| Compound | Space group | System | Theory | Remark | Result | measured |
|---|---|---|---|---|---|---|
| TaVO5 | Pm | - | GGA-PBE | - | hole mass (harmonic mean over directions) 2.172 m_e | - |
| zinc blende MgS | - | - | GGA-PBEsol | - | hole mass (harmonic mean over directions) 0.662 m_e | - |
| LiAgTa2O6 (lithium silver tantalum oxide) | R3, No. 146 | - | r²SCAN | doubtful | hole mass (harmonic mean over directions) 1.900 m_e | - |
| ordered Hf0.5Ti0.5O2 | Pc, No. 7 | - | GGA-PBE | doubtful | hole mass (harmonic mean over directions) 2.812 m_e | - |
| Sc2InN3 | P-3m1 | - | DFT-LDA | - | hole mass (harmonic mean over directions) 0.392 m_e | - |
| BaCaW2O8 (barium calcium tungsten oxide) | I-4, No. 82 | - | GGA-PBE | doubtful | hole mass (harmonic mean over directions) 2.639 m_e | - |
| rutile TiO2 | P4_2/mnm, No. 136 | (001)-plane biaxial strain: +3%, cell clamped out of plane | GFN1-xTB (tight binding) | - | hole mass (harmonic mean over directions) 0.892 m_e; energy relative to the unstrained cell 13.70 meV/atom; mean in-plane stress, positive in tension 7.171 GPa | unstrained TiO2 (anatase, I41/amd): hole mass = 0.8 m_e (298 K) |
| ordered Ge0.5Si0.5O2 | Imm2, No. 44 | pressurized to 7.5 GPa | r²SCAN | - | hole mass (harmonic mean over directions) 1.944 m_e | - |
| MgHfTiO5 (magnesium hafnium titanium oxide) | Amm2, No. 38 | - | GGA-PBEsol | - | hole mass (harmonic mean over directions) 2.971 m_e; shear modulus (Hill average) 67.62 GPa; Young's modulus (Hill average) 177.9 GPa; Poisson's ratio (Hill average) 0.316; longitudinal speed of sound in a polycrystal 6.696 km/s | - |
| TiPtS4 | P2/m | - | revTPSS | doubtful: the gap is so narrow that the bands may be inverted | hole mass (harmonic mean over directions) 0.413 m_e | - |
| TaMo2ReS8 (tantalum molybdenum rhenium sulfide) | Pmm2, No. 25 | biaxially strained by -1% in the (010) plane | DFT-LDA | - | hole mass (harmonic mean over directions) 0.744 m_e | - |
| Au8O3S | P-42m, No. 111 | (001)-plane biaxial strain: +1.6%, cell clamped out of plane | PW91 | - | hole mass (harmonic mean over directions) 0.308 m_e | - |
| Mg2PCl | R3m | - | GGA-PBE | doubtful: the gap is so narrow that the bands may be inverted | hole mass (harmonic mean over directions) 0.353 m_e | - |
| La2YAlO6 | P4/mmm | - | r²SCAN | doubtful | hole mass (harmonic mean over directions) 0.701 m_e | - |
| ordered Si0.25Ge0.75O2 | Immm, No. 71 | biaxially strained by -2% in the (001) plane | PBEsol+D3 | - | hole mass (harmonic mean over directions) 1.274 m_e; energy relative to the unstrained cell 16.89 meV/atom; mean in-plane stress, positive in tension -15.60 GPa | - |
| Zn2ScAl3O8 (zinc scandium aluminum oxide) | R-3m, No. 166 | - | BLYP | - | hole mass (harmonic mean over directions) 1.374 m_e | - |